Computed values

Formula; Space group; System; Method; Result; observed
NaSrBO3; P21/c; -; r²SCAN; "mass density 3.86 g cm⁻³; energy relative to the most stable decomposition products -32 meV atom⁻¹; E_coh 5.69 eV per atom"; density = 3.824 g/cm³ (X-ray density, powder X-ray diffraction)
Zn7PdSb16F64; C2/m; -; rev-vdW-DF2; V/N 14.9 A^3/atom; -
Mg3(PO4)2; P21/c; -; r²SCAN; "modulus of rigidity 48 GPa; modulus of elasticity 123 GPa"; -
Hf3GaC2; R-3m; -; r²SCAN; E_form -0.94 eV per atom; -
RbKNa2Bi2Si2O7(CO3)2; P1; -; r²SCAN+rVV10; "mass density 4.76 g cm⁻³; energy relative to the most stable decomposition products 39 meV atom⁻¹; E_coh 5.17 eV per atom"; -
TiAl3; I4/mmm; (116) surface; r²SCAN; γ_surf 1.67 J m-2; -
Ru2Ir3B3; P63/mmc; (0001) surface, slab: large; r²SCAN; "N adsorption energy (r2SCAN) -1.30 eV; O adsorption energy (r2SCAN) -0.08 eV; E_ads(N) − E_ads(O) (r2SCAN) -1.22 eV"; -
K2ZnZrSeS3; Cm; -; DD-r²SCANH with spin-orbit coupling; excess of the smallest direct bandgap over the fundamental bandgap at the DD-r2SCANH level 0.00 eV; -